| Formula | Symmetry | System | Theory | Remark | Substitutional energy [eV] |
|---|---|---|---|---|---|
| tetragonal Cd7S5Se2 | I-4m2 | bromine-for-selenium substitution, substitution level 1/4 | PBEsol | - | 0.62 |
| monoclinic K2P2O5F2 | C2/c | cesium-for-potassium substitution, substitution level 1/8 | PET-MAD-S 1.6+D3(BJ) (machine-learned potential) | - | 0.33 |
| rhombohedral Sn4SbP2 | R-3m | aluminum-for-tin substitution (6-fold site), substitution level 1/16 | HSE06 | doubtful: it includes the strain energy of another functional's geometry | -0.15 |
| D022 vanadium trialuminide | - | tin-for-aluminum substitution (site 2 of 2), substitution level 1/27 | r2SCAN | - | 1.32 |
| fluorite-type cobalt disilicide | - | palladium-for-silicon substitution, substitution level 1/32 | r2SCAN | doubtful | 1.46 |
| cubic ZnO2 (zinc dioxide) | Pa-3 | aluminum-for-zinc substitution, substitution level 1/16 | r²SCAN+D4 | - | -1.78 |
| indium(II) telluride-II | - | scandium-for-indium substitution, substitution level 1/16 | r2SCAN | - | -2.07 |
| monoclinic K2BaThS4 | P2/m | chlorine-for-sulfur substitution (next to 2 Ba, 3 K and 1 Th), substitution level 1/16 | PBEsol | - | 0.09 |
| Li2InAlSe4 | I-42m | Ge substituting for In, 1 in 4 | PET-OMat-S+D3(BJ) (machine-learned potential) | - | 1.28 |
| tetragonal SrCaSi4 | I-4m2 | zirconium-for-calcium substitution, substitution level 1/5 | r2SCAN | - | 0.72 |
| rock-salt titanium monocarbide | - | cerium-for-titanium substitution, substitution level 1/16 | PBEsol | - | 4.41 |
| InAl2N2As | Cm | S substituting for N (site 1 of 4), 1 in 12 | HSE06 | - | -0.24 |